{"compound": "silicon carbide", "space_group": "P6₃mc", "system": "boron on the carbon sublattice at the C core of a vacancy-type Frank partial, 4H polytype, b = 1/4[0001], u = ⟨11-20⟩, stacking-fault plane (0001), lowest-energy core model found, linear defect density 1 per 12.3 Å", "method": "HSE06 on r2SCAN geometries", "remark": "not checked against measurements", "thermodynamically stable defect charge state at the core, midgap Fermi level [e]": 0.00, "equilibrium charge state q in the bulk for EF = E_VBM + Eg/2 [e]": -1, "Fermi level above the bulk VBM at which the defect at the core changes between charge states +1 and 0 [eV]": 1.26, "Fermi level above the bulk VBM at which the defect at the core changes between charge states 0 and -1 [eV]": 1.78, "ε(+1/0) − E_VBM in the bulk [eV]": 0.01, "ε(0/-1) − E_VBM in the bulk [eV]": 0.59}
{"compound": "Si(001)-(2×1):H surface with SB steps of the rebonded type, bare only at the reaction site", "system": "reaction SiH2I2(g) → SiH2I* + I* (dissociative adsorption) at two neighbouring rebonded atoms at a step's foot (bare Si and bare Si), A = 4.73 nm² per surface cell", "method": "rev-vdW-DF2//r2SCAN+rVV10", "remark": "r2SCAN+rVV10 missed its lab check on barriers", "surface reaction barrier from the adsorbed reactant, E_act [eV]": 0.09, "ETS − E(separated reactants) [eV]": -0.73, "activation energy for the back reaction [eV]": 2.13}
{"compound": "yttrium-doped wurtzite Al₀.₈₃Sc₀.₁₇N (2.08% of cation sites)", "system": "cell relaxed to zero stress, single Al₃₉Sc₈YN₄₈ SQS, all units switched together via the layered hexagonal phase", "method": "DFT (r2SCAN)", "remark": "not checked against measurements", "ΔEsw (switching barrier) [meV per formula unit]": 161.1, "end-point energy difference of the switching path (final minus initial) at fixed dopant arrangement [meV per formula unit]": 1.4}
{"compound": "methylated amorphous SiO2 (a model of SiOCH), with 2.8 Si-CH3 and 1.4 OH per nm², carrying the product of C-H* + RuO4 → C-(RuO4·H)*", "system": "reaction RuO2(OH)(μ-O)* + H2 → (RuO2(OH)(μ-O)·H2)* (with its H-H bond parted), A = 1.45 nm² per cell", "method": "rev-vdW-DF2//r2SCAN+rVV10", "remark": "not checked against measurements; one patch of a glass that a learned potential made; the slab may have a lower form", "reaction energy to the adsorbed products relative to the separated reactants (annealed surface) [eV]": -1.31}
{"compound": "CH₃C(C)C(C)CH₃* dissociation to CH₃C(C)C(C)CH₂* + H* at the (101̄1) surface of ruthenium", "method": "optB88-vdW//rev-vdW-DF2", "remark": "not checked against measurements", "ΔE_rxn (species adsorbed separately) [eV]": 0.19}
{"compound": "nickel disilicide", "space_group": "Fm3̄m", "system": "Cu interstitial (Cuᵢ)", "method": "DFT (PBEsol)", "remark": "not checked against measurements; the real crystal may never be dilute in its defects", "formation energy relative to the most stable Cu site in the extreme Ni-rich limit, where a native defect has zero formation energy [eV]": 2.61, "formation energy relative to the most stable Cu site in the extreme Si-rich limit, where a native defect has zero formation energy [eV]": 2.54, "relative formation energy of Cu (most stable site = 0) at chemical potentials midway between the two limits [eV]": 2.25}
{"compound": "bare non-crystalline InGaZnO₄", "system": "Cl atom (bonded to Si; Cl-Si 2.19 Å) of intact adsorbed Si2Cl6, 0.86 nm⁻² coverage", "method": "PBEsol ΔSCF on r2SCAN+rVV10 geometries", "remark": "its lab check passed, but had no case like this; one small patch, and a learned potential made the glass; at best metastable, as a reacted form is lower", "Cl 2p3/2 XPS peak position on a binding-energy scale zeroed at the adsorbate-free surface's vacuum level and calibrated with one measured line [eV]": 204.46}
{"compound": "gaseous Co(OH)⁺", "system": "quartet, cation of: hydroxocobalt", "method": "ωB97X-D3(BJ)", "zero-point energy EZP [eV]": 0.325}
{"compound": "germanium impurity at the CSL Σ9 (221)[11̄0] symmetric tilt boundary in fcc copper", "system": "one impurity atom per 0.77 nm²", "method": "DFT (PBEsol)", "remark": "the same calculation in r2SCAN missed its lab check", "min E_seg vs. substitutional solute in bulk Cu (E_seg < 0: segregation favored) [eV]": -0.24}
{"compound": "SiH4 adsorbed on Si-terminated tetragonal MoSi2(112) precovered with 7.3 O per nm²", "system": "1.24 nm² cell", "method": "rev-vdW-DF2", "remark": "the surface itself rearranges; the layer rearranges into a lower form than its reference; the layer has a lower arrangement that the search missed; may include a further rebuilding of the surface", "max. Si-H bond length (adsorbate) [Å]": 1.51}
{"compound": "substitutional Cl at the Al site 2.1 Å below the Al/Ni-terminated NiAl(110) surface", "method": "rev-vdW-DF2", "remark": "this method missed its lab check on pure metals", "substitution energy of Cl for Al (Cl referenced to gas-phase HCl minus ½ H₂, Al to solid Al) [eV]": 4.05, "E_segr from a like site at 4.2 Å depth to this site (negative if exothermic) [eV]": -0.17}
{"compound": "the (212) twin boundary in rutile TiO2", "method": "DFT (PBEsol)", "remark": "not checked against measurements; may depend on the cell's size", "EGB [J/m²]": 0.710}
{"compound": "conversion of one MoBr₄(g) with 2 CH₃CH(CH₃)OH(g) to Mo(s), releasing 2 CH₃C(CH₃)O(g) and 4 HBr(g)", "method": "RPBE//rev-vdW-DF2", "remark": "this method missed its lab check, putting depositions too far uphill", "ΔE_elec of reaction [eV]": 2.22, "reaction free energy at 200 °C with each gas at 1 bar [eV]": -0.31, "reaction free energy at 300 °C with each gas at 1 bar [eV]": -0.73, "reaction free energy at 400 °C with each gas at 1 bar [eV]": -1.15}
{"compound": "electron-induced loss of a singly charged hydrogen cation from gas-phase SeH(CF₃) leaving neutral Se(CF₃) and 2 free electrons", "method": "r2SCAN-D4//ωB97X-D3(BJ)", "remark": "not checked against measurements", "0 K thermochemical limit for the reaction [eV]": 16.87}
{"compound": "gaseous NiF3", "system": "name: nickel trifluoride", "method": "ωB97M-V//ωB97X-D3(BJ)", "remark": "not checked against measurements; unsure, as CCSD(T) disagrees; the double hybrid and the other functionals disagree; not a one-electron transition, so may not be a spectrum's first strong band", "vertical ionization energy [eV]": 13.65}
{"compound": "transition state of the gas-phase ligand exchange WOCl4 + Al(N(CH3)2)3 → WO(N(CH3)2)Cl3 + Al(N(CH3)2)2Cl", "system": "step 2 of 2 on the singlet surface", "method": "ωB97X-D3(BJ)", "W–Cl distance (bond broken in the reaction) [Å]": 2.95, "tungsten-chlorine bond order from Mayer analysis for the bond that the reaction breaks": 0.27, "Al–N distance (bond broken in the reaction) [Å]": 3.08, "aluminum-nitrogen bond order from Mayer analysis for the bond that the reaction breaks": 0.05, "tungsten–nitrogen distance for the bond that the reaction forms [Å]": 1.95, "Mayer bond order of the W–N bond formed in the reaction": 1.14}
{"compound": "amorphous phase of In-Ga-Zn-O with 1:2:1 cation stoichiometry", "system": "O atom (bonded to 4 In; 2.54 Å from the defect) at interstitial H (charge +1; as a hydroxyl; nearest metals Ga at 2.4 Å, In at 2.6 Å, In at 2.7 Å, In at 2.9 Å and In at 3.0 Å)", "method": "DFT (r2SCAN)", "remark": "such values missed their lab check; a learned potential made the glass", "¹⁷O NMR quadrupolar coupling parameter C_Q [MHz]": 1.88, "ηQ": 0.64}
{"compound": "SiMe3(NMe2) adsorbed on GaN(0001), with OH on three in four of the top Ga atoms and H2O on the rest", "system": "coverage 0.95 per nm², reacted: SiC5H16N (with H from the surface, unbound)", "method": "ωB97M-V//r2SCAN+rVV10", "remark": "not checked against measurements; the slab has an unscreened polarization field; the surface is metastable, as it has a lower form; other products may be lower", "reaction energy for chemisorption from the gas, with reaction at the surface (negative = exothermic) [eV]": -0.89}
{"compound": "aqueous-phase scission of the silicon–germanium bond in SiH₂(OH)-GeH₃ (a molecular model for SiGe) by the HF₂⁻ ion", "system": "associative pathway, 3 additional explicit waters, etchant concentration 1 mol/L", "method": "ωB97M-V/C-PCM//B3LYP-D4", "remark": "this method missed its lab check", "reactant-complex free energy at 25 °C, referenced to the free reactants [kJ/mol]": 23.3, "first transition-state Gibbs energy referenced to infinitely separated reactants (silicon–fluorine bond formation and 2 hydrogen transfers, 25 °C) [kJ/mol]": 51.6, "ΔG(INT1, adduct) at 25 °C relative to separated reactants [kJ/mol]": 27.9, "Gibbs free energy change ΔG on going from the separated reactants to the second TS (Si–Ge scission) at 25 °C [kJ/mol]": 40.3, "ΔG of the second intermediate vs. separated reactants (bond broken, new group bound to the center, 25 °C) [kJ/mol]": 23.6, "TS3 free energy referenced to the free reactants (H transfer, 25 °C) [kJ/mol]": 36.9}
{"compound": "amorphous Al₂O₃ with 7.2 OH/nm²", "system": "reaction O-H* + MoO2Cl2 → O-MoO2Cl* + HCl at a full inhibitor layer of butylamine (bound by BuNH2 + OH* → C4H10N* + H2O; 3.6 per nm²), less one molecule per cell,, 1.11 nm² periodic slab, gas held at 10 Pa", "method": "transition-state theory on r2SCAN+rVV10", "remark": "not checked against measurements; one patch of a glass that a learned potential made; the separated products may be too high; the slab has a lower form; with estimated vibrations", "Arrhenius activation energy for desorption of the gaseous product at 400 °C [eV]": 0.67, "log10 of the prefactor of desorption of the gaseous product in s⁻¹ at 400 °C": 15.7, "log10(k_des/s⁻¹) of the gaseous product at 400 °C": 10.7}
{"compound": "molybdenum disulphide", "system": "knocked-on molybdenum atom, 2H polytype, bonded to 6 S, 150-atom cell at 0 K, at r2SCAN+rVV10's lattice, kicked about 3° off the line of one of its bonds, towards that neighbour, 3° from pointing at a bonded neighbour, 130° from the c axis, on a line that passes 0.1 Å from the S atom 2.4 Å ahead, one trajectory after a recoil of 17.2 eV", "method": "r2SCAN molecular dynamics", "primary knock-on atom (PKA) kinetic energy Ek at a simulation time of 6.91 fs [eV]": 14.89, "primary knock-on atom (PKA) kinetic energy Ek at a simulation time of 8.96 fs [eV]": 13.26, "primary knock-on atom (PKA) kinetic energy Ek at a simulation time of 13.52 fs [eV]": 8.59, "primary knock-on atom (PKA) kinetic energy Ek at a simulation time of 20.47 fs [eV]": 3.29, "primary knock-on atom (PKA) kinetic energy Ek at a simulation time of 30.4 fs [eV]": 1.50, "primary knock-on atom (PKA) kinetic energy Ek at a simulation time of 46.26 fs [eV]": 1.03}
{"compound": "aqueous conversion of [Cu(C3H6NO3)(H2O)4]⁺ (octahedral, doublet, ligand bound by 1 amine N and 1 carboxyl O, protonated at alcohol O) to [Cu(C3H6NO3)(H2O)3]⁺ (square pyramidal, doublet, ligand bound by 1 amine N and 1 carboxyl O, protonated at alcohol O)", "system": "balanced by liquid water; ligand, in any protonation state: L-serinate", "method": "LC-ωPBE-D3(BJ)/SMD//B3LYP-D4 with no outer waters", "remark": "not checked against measurements", "standard free energy change ΔG° at 25 °C [kJ/mol]": -4.8}
{"compound": "conversion of an adsorbed C5 ring to adsorbed CCCCC on Rh(111)", "system": "ring-C5: a ring of bare carbon atoms", "method": "optB88-vdW//rev-vdW-DF2", "remark": "the same calculation in rev-vdW-DF2 missed its lab check", "Ea from the adsorbed reactant [eV]": 0.25}
{"compound": "rock-salt MgO", "system": "(111) film clamped to the lattice of NbN, space group R-3m, pseudocubic axes a ≤ b ≤ c", "method": "PBEsol on r2SCAN+rVV10 geometries", "remark": "this method missed its lab check", "optical dielectric constant along the a axis": 3.29, "high-frequency dielectric constant along b": 3.29, "cc component of the high-frequency dielectric tensor ε∞": 3.29}
{"compound": "an NbOI2-type monolayer of NbOI2", "system": "at -2% biaxial strain, relaxed from a polar start", "method": "r2SCAN+rVV10", "remark": "not checked against measurements; it has no polar well", "lattice constant along the metal-oxygen chain axis [Å]": 3.816, "lattice constant along the halogen-bridged axis [Å]": 7.361, "thickness between the outermost atomic planes [Å]": 4.64, "metal dimerization (long minus short metal-metal distance across the halogen bridges) [Å]": 1.238, "2D stress along the metal-oxygen chain axis (positive if tensile) [N/m]": -3.54, "2D stress along the halogen-bridged axis (positive if tensile) [N/m]": -1.65}
{"compound": "XeF2 adsorbed on Si0.5Ge0.5(100)-(2×1), with one H on each dimer atom", "system": "coverage 0.82 per nm², intact", "method": "r2SCAN+rVV10", "remark": "one random arrangement of the alloy; at best metastable, as a reacted form is lower in r2SCAN+rVV10", "sum of the net atomic Bader charges over the adsorbate [e]": -0.05, "adsorption-induced vacuum level shift [eV]": 0.10}
{"compound": "β-silicon nitride", "space_group": "P6₃/m", "system": "P replacing Si (P_Si), charge 0, spin 1/2, about C1 symmetry, nucleus: N with 1 P at 1.68 Å and 2 Si at 1.74 to 1.76 Å, 1.68 Å from the atom with the most spin", "method": "hybrid DFT (HSE06)", "remark": "this charge is never the stable one", "smallest-magnitude principal value of the ¹⁴N hyperfine tensor [MHz]": 50.0, "intermediate-magnitude principal value of the ¹⁴N hyperfine tensor [MHz]": 50.4, "largest-magnitude principal component of the nitrogen-14 hyperfine interaction [MHz]": 56.9, "core-polarization contribution to the ¹⁴N isotropic hyperfine coupling constant [MHz]": -0.94}
{"compound": "the gas-phase dissociative ionization e⁻ + Si(O)H → SiO + H⁺ + 2 e⁻", "method": "B2GP-PLYP-D3(BJ)//ωB97X-D3(BJ)", "remark": "not checked against measurements", "0 K thermochemical limit for the reaction [eV]": 14.48}
{"compound": "dissociation of adsorbed Si₂ into 2 adsorbed Si atoms on Ir(111)", "method": "harmonic transition-state theory on RPBE//rev-vdW-DF2", "remark": "an earlier saddle may be higher; a reactant or product has no intact minimum", "log10 of the reverse rate constant in s⁻¹ at 300 °C, per site at unit coverages": 10.0}
{"compound": "gallium(III) arsenide", "space_group": "F4̄3m", "system": "ordered alloy with P substituting for 1 of 4 As atoms, Ga₄As₃P (P4̄3m), uncharged cell, pure shear stress on (111) along [112̄], other stresses zero", "method": "DFT (r2SCAN)", "min. Ga-As distance at max. stress (neighbors defined at zero strain) [Å]": 2.43, "largest separation of initially neighbouring gallium and arsenic atoms at the highest stress reached [Å]": 2.58, "min. Ga-P distance at max. stress (neighbors defined at zero strain) [Å]": 2.37, "largest separation of initially neighbouring gallium and phosphorus atoms at the highest stress reached [Å]": 2.47}
{"compound": "gas-phase reaction CH3NCCH2 → CH2CN + CH3", "method": "a collision-limit estimate on ωB97M(2)//PBE0-D3(BJ) with Lindemann falloff", "remark": "not checked against measurements", "log10 of an upper bound on the rate constant in s⁻¹ at 300 °C, in 100 Pa of N₂": -4.1}
{"compound": "bare tungsten(110)", "system": "reaction iPrOH → OiPr* + H* (by O-H scission; iPrOH = isopropanol), A = 1.13 nm² per cell", "method": "RPBE//r2SCAN+rVV10", "remark": "r2SCAN+rVV10 missed its lab check on barriers", "ETS − EIS, with the adsorbed state as initial state (IS) [eV]": 0.50, "energy of the transition state with respect to the separated reactants [eV]": 0.23}